Calculated properties

tetragonal Sc₄Ga₅Al in P4/m | r²SCAN | bulk modulus: 90 GPa
orthorhombic Ca₂Pd₂Zn in Immm | r²SCAN | bulk modulus: 69 GPa